Computed values

## eta′-Cu6Sn5, dilute Sr solute
r²SCAN results
remark: it replaces Sn
heat of solution at saturation: 1.79 eV
change of volume: 12.3 Å³ per solute atom